Computed values

CaGe7P10 (P1) was studied in r²SCAN, where its largest longitudinal piezoelectric stress coefficient equals 0.93 C/m², its largest longitudinal piezoelectric strain coefficient equals 22.4 pC/N, its largest longitudinal piezoelectric voltage coefficient equals 126.8 mV m/N, its hydrostatic piezoelectric coefficient equals 11.2 pC/N, its largest coupling of a longitudinal thickness vibration equals 6.8 % and its largest transverse coefficient e31,f of a clamped film equals 0.84 C/m².